According to DFT-PBEsol, CdCuAg in Imma (+0.75% uniaxial strain along [001]) has a cell length a of 4.949 Å, a length of lattice vector b of 5.502 Å, a c-axis length of 7.246 Å, a ρ<sub>calc</sub> of 9.556 g cm⁻³, an average distance from each atom to its closest neighbor of 2.670 Å and a smallest first-neighbour distance of silver of 2.589 Å.
At the DFT-PBE level, TiZrBa<sub>2</sub>O<sub>6</sub> in Pmm2 (-0.75% biaxial strain in the (001) plane) shows a cell length a of 4.117 Å, a length of lattice vector b of 8.135 Å, a c-axis length of 4.257 Å, a ρ<sub>calc</sub> of 5.938 g cm⁻³, an average distance from each atom to its closest neighbor of 2.150 Å and a smallest first-neighbour distance of oxygen of 1.815 Å.
According to rev-vdW-DF2, GeBiSb3Te7 in P3m1 (-2.4% biaxial strain in the (0001) plane) has a cell length a of 4.222 Å, a c-axis length of 24.40 Å, a ρ<sub>calc</sub> of 6.789 g cm⁻³, an average distance from each atom to its closest neighbor of 3.018 Å, a smallest first-neighbour distance of antimony of 3.001 Å and a maximum first-shell bond length around antimony of 3.178 Å.
According to DFT-PBE, Ag<sub>2</sub>Au<sub>5</sub> in R-3m has a cell length a of 2.918 Å, a c-axis length of 50.90 Å, a ρ<sub>calc</sub> of 15.93 g cm⁻³, an average distance from each atom to its closest neighbor of 2.918 Å, a smallest first-neighbour distance of gold of 2.918 Å and a maximum first-shell bond length around gold of 2.974 Å.
According to DFT-PBEsol, TaWO<sub>4</sub> in I-4m2 (at 12 GPa) has a cell length a of 3.939 Å, a c-axis length of 8.202 Å, a ρ<sub>calc</sub> of 11.19 g cm⁻³, an average distance from each atom to its closest neighbor of 1.970 Å and an avg. NN distance at the W site (6 neighbors) of 2.013 Å.
In experiments on unstrained FeCo (phase not stated), the density is 8031 kg/m³, or 8.031 g/cm³. At the DFT-PBEsol level, FeCo in Cmm2 (+3% biaxial strain in the (010) plane) shows a cell length a of 2.867 Å, a length of lattice vector b of 3.867 Å, a c-axis length of 12.18 Å, a ρ<sub>calc</sub> of 8.469 g cm⁻³, an average distance from each atom to its closest neighbor of 2.407 Å and a smallest first-neighbour distance of cobalt of 2.407 Å.
Experimentally, unstrained AlBiO3 (perovskite, R3c) has a density of 8.201 g/cm³ (from unit-cell volume). According to DFT-PBEsol, AlBiO<sub>3</sub> in R3m (+1% biaxial strain in the (0001) plane) has a cell length a of 5.409 Å, a c-axis length of 6.684 Å, a ρ<sub>calc</sub> of 8.353 g cm⁻³, an average distance from each atom to its closest neighbor of 1.951 Å, a smallest first-neighbour distance of bismuth of 2.267 Å and a maximum first-shell bond length around bismuth of 2.267 Å.
At the DFT-PBEsol level, CoWP in Pnma (+3% uniaxial strain along [010]) shows a cell length a of 5.662 Å, a length of lattice vector b of 3.822 Å, a c-axis length of 6.654 Å, a ρ<sub>calc</sub> of 12.62 g cm⁻³, an average distance from each atom to its closest neighbor of 2.220 Å and a smallest first-neighbour distance of cobalt of 2.152 Å.
At the DFT-PBE level, Cd5ZnSSe5 in Pm (+3.6% uniaxial strain along [010]) shows a cell length a of 7.325 Å, a length of lattice vector b of 4.436 Å, a c-axis length of 10.47 Å, a ρ<sub>calc</sub> of 5.146 g cm⁻³, an average distance from each atom to its closest neighbor of 2.599 Å and a smallest first-neighbour distance of zinc of 2.482 Å.
At the PBE+D3(BJ) level, Zn2AsBr in P2 (+1.6% biaxial strain in the (001) plane) shows a cell length a of 7.157 Å, a length of lattice vector b of 4.175 Å, a c-axis length of 9.303 Å, a ρ<sub>calc</sub> of 5.118 g cm⁻³, an average distance from each atom to its closest neighbor of 2.424 Å and a smallest first-neighbour distance of arsenic of 2.382 Å.
At the DFT-PBEsol level, Nb<sub>2</sub>Ta<sub>2</sub>TiN<sub>5</sub> in C2/m (+2% biaxial strain in the (010) plane) shows a cell length a of 9.960 Å, a length of lattice vector b of 4.281 Å, a c-axis length of 7.011 Å, a ρ<sub>calc</sub> of 10.40 g cm⁻³, an average distance from each atom to its closest neighbor of 2.141 Å and a smallest first-neighbour distance of titanium of 2.140 Å.
According to DFT-PBE, Co<sub>6</sub>MoW in P-6m2 (+1.5% uniaxial strain along [11-20]) has a cell length a of 5.104 Å, a c-axis length of 4.074 Å, a ρ<sub>calc</sub> of 11.33 g cm⁻³, an average distance from each atom to its closest neighbor of 2.497 Å, a smallest first-neighbour distance of cobalt of 2.476 Å and a maximum first-shell bond length around cobalt of 2.674 Å.